First-principles data

Q: What does r²SCAN+rVV10 with HSE06 band edges give for a TaN (100) (Fm-3m)/NdOBr (001) (P4/nmm) stack (remark: this method failed a lab check: a barrier's change between two metals on one substrate; 4f levels left out)?
A: The Schottky barrier Φn is 0.641 eV and the Schottky barrier Φp is 4.85 eV.

Q: What does r²SCAN+rVV10 with HSE06 band edges give for an Ag (100) (Fm-3m)/LaCuO2 (01-12) (R-3m) stack (remark: this method failed a lab check: a barrier's change between two metals on one substrate)?
A: The Schottky barrier Φn is 1.36 eV and the Schottky barrier Φp is 2.46 eV.

Task: estimate the r²SCAN+rVV10 with HSE06 band edges result for Cu(111) on Bi2O3(−101) (bismite structure).
Answer: Schottky barrier Φn 1.55 eV

Q: What does r²SCAN+rVV10 with HSE06 band edges give for the Cu (111)/MgTiO3 (0001) interface?
A: The Schottky barrier Φn is 2.40 eV.

Task: estimate the r²SCAN+rVV10 with HSE06 band edges result for a TmMg (110) (Pm-3m)/CaCN2 (01-12) (R-3m) stack (remark: this method failed a lab check: a barrier's change between two metals on one substrate; 4f levels left out).
Answer: Schottky barrier Φn 1.28 eV and Schottky barrier Φp 3.58 eV

Q: What does r²SCAN+rVV10 with HSE06 band edges give for the Ni (111)/Sc2Si2O7 (110) interface?
A: The Schottky barrier Φn is 2.11 eV.

Task: estimate the r²SCAN+rVV10 with HSE06 band edges result for a Pb (111) (Fm-3m)/HgCdTe2 (100) (P-4m2) [zincblende (110)] stack, coincidence cell 2 (remark: this method failed a lab check: a barrier's change between two metals on one substrate).
Answer: Schottky barrier Φn -0.0144 eV and Schottky barrier Φp 0.447 eV

Q: What does r²SCAN+rVV10 with HSE06 band edges give for a HoTl (110) (Pm-3m)/BaWO4 (101) (I41/a) stack (remark: this method failed a lab check: a barrier's change between two metals on one substrate; 4f levels left out)?
A: The Schottky barrier Φn is 0.832 eV and the Schottky barrier Φp is 5.38 eV.

Q: What does r²SCAN+rVV10 with HSE06 band edges give for Cmcm YGe(001) on P-3m1 Ge2Sb2Te5(0001) (remark: this method failed a lab check: a barrier's change between two metals on one substrate)?
A: The Schottky barrier Φn is 0.0440 eV and the Schottky barrier Φp is 0.289 eV.

Q: What does r²SCAN with HSE06 band edges give for PdSi on InAlAs2(001) (remark: this method failed a lab check: a barrier's change between two contacts on one III–V crystal; this method failed a lab check: a barrier's change between two nitrides or other such compounds on Si or Ge)?
A: The Schottky barrier Φn is 0.713 eV and the Schottky barrier Φp is 0.647 eV.

Task: estimate the r²SCAN+rVV10 with HSE06 band edges result for a Cu (100) (Fm-3m)/CaWO4 (101) (I41/a) stack, coincidence cell 3 (remark: this method failed a lab check: a barrier's change between two metals on one substrate).
Answer: Schottky barrier Φn 1.71 eV and Schottky barrier Φp 3.87 eV

Task: estimate the r²SCAN+rVV10 with HSE06 band edges result for TiN(001) on YOF(0001) (rhombohedral oxyfluoride structure).
Answer: Schottky barrier Φn 1.61 eV

Q: What does r²SCAN+rVV10 with HSE06 band edges give for an Ir (100) (Fm-3m)/Ba2SnO4 (001) (I4/mmm) stack (remark: this method failed a lab check: a barrier's change between two metals on one substrate)?
A: The Schottky barrier Φn is 1.44 eV and the Schottky barrier Φp is 2.98 eV.

Task: estimate the r²SCAN+rVV10 with HSE06 band edges result for the Ag (001)/Li2CO3 (001) interface.
Answer: Schottky barrier Φn 3.19 eV

Q: What does r²SCAN+rVV10 with HSE06 band edges give for a ZrSi2 (001) (Cmcm)/Cu3NbS4 (110) (P-43m) stack (remark: this method failed a lab check: a barrier's change between two metals on one substrate)?
A: The Schottky barrier Φn is 1.10 eV and the Schottky barrier Φp is 1.47 eV.

Task: estimate the r²SCAN+rVV10 with HSE06 band edges result for a TiN (100) (Fm-3m)/Zn2V2O7 (110) (C2/m) stack, coincidence cell 2 (remark: this method failed a lab check: a barrier's change between two metals on one substrate).
Answer: Schottky barrier Φn 0.296 eV and Schottky barrier Φp 3.16 eV